formula	symmetry	case	functional	result
Co2Ni2GeSi3	Pm	(001) in-plane biaxial strain of +1.6%	r2SCAN meta-GGA	density of states N(E) averaged over approximately EF ± 0.2 eV 0.344 states/eV per atom
Pd3Ni3GeSi2	P-6	(0001) in-plane biaxial strain of -1%	WC	density of states N(E) averaged over approximately EF ± 0.2 eV 0.263 states/eV per atom; strain energy 1.455 meV per atom; avg. in-plane stress (+ = tension) -1.639 GPa